At the HSE06+D3 level, SnH3Cl [Cmc21] shows a theoretical minimum vertical band gap of 5.905 eV and a hole effective mass (harmonic mean over directions) of 1.654 m_0.
According to r2SCAN, Ta6WMo [I4/mmm] (-0.5% biaxial strain in the (110) plane) has an electronic density of states near the Fermi level (within about 0.2 eV) of 1.048 states/eV per atom, a strain energy of 0.885 meV/atom and an average in-plane normal stress (+ tensile, − compressive) of -1.646 GPa.
At the AM05 level, Hf$_{3}$ZrBi$_{2}$P$_{2}$ [P3m1] shows an electronic density of states near the Fermi level (within about 0.2 eV) of 0.280 states/eV per atom.
At the WC level, rock-salt InN [Fm-3m] (-2.4% biaxial strain in the (001) plane, other dimensions held) shows a strain energy of 19.91 meV/atom and an average in-plane normal stress (+ tensile, − compressive) of -11.34 GPa.
At the RS-DDH level, ZrVSi$_{2}$O$_{7}$ [C2] (spins alternating (110) planes) shows a magnetization M of 0.0 μB/atom.
At the optB88-vdW level, MoPd$_{5}$ [Cmmm] shows a theoretical VBM–CBM gap of 0.0 eV.
According to PET-OMat-S (machine-learned potential), AsS [P6$_{3}$/mmc] (at 4.5 GPa) (remark: doubtful: it includes the strain energy of another functional's geometry) has a ΔH relative to C2/c of 250.1 meV/atom.
At the PBEsol level, CoPt6Cu5 [Immm] shows a volume per atom of 13 A^3/atom.
At the HISS level, K$_{5}$AgO$_{2}$Se [P4/mmm] (+1% uniaxial strain along [001]) (remark: doubtful) shows an electron effective mass m* of 0.65 m_0.
At the PBEsol+SOC level, CrAl$_{3}$ [I4/mmm] shows a magnetization M of 0.0 μB/atom.
At the HSE06+BSE level, PbCdF$_{4}$ [C2/m] (on the lattice of PbCuF4) shows a binding energy of the first direct exciton of 0.860 eV, a first bright exciton energy E$_{X}$ of 4.273 eV and a BSE refractive index at 589 nm of 1.894.
According to r2SCAN, TaCoGe$_{2}$ [P4/nmm] (on the lattice of HfCoGe2) has an electronic density of states near the Fermi level (within about 0.2 eV) of 0.499 states/eV per atom, a G$_{H}$ of 83.17 GPa, a Hill Young's modulus E$_{H}$ of 205.4 GPa, an elastic stiffness constant C$_{11}$ of 226.9 GPa, an elastic stiffness constant C$_{12}$ of 85.37 GPa and an elastic stiffness constant C$_{13}$ of 82.66 GPa.
According to SCAN, IrBiTe [Pmn2$_{1}$] has an electronic density of states near the Fermi level (within about 0.2 eV) of 0.153 states/eV per atom.
According to PBEsol, Na$_{3}$ClI$_{2}$ [Imm2] has a wavenumber of the lowest-lying optical phonon at the Brillouin zone centre (negative if imaginary) of 25.20 cm-1.
At the PBEsol level, Ce$_{2}$PdIn$_{8}$ [P4/mmm] (+3% uniaxial strain along [100]) shows a volume per atom of 24 A^3/atom.
At the DD-RSH-CAM level, C$_{12}$H$_{12}$N$_{2}$Te$_{2}$ [P-1] (+2.4% uniaxial strain along [001], other dimensions held) shows a theoretical VBM–CBM gap of 3.2 eV.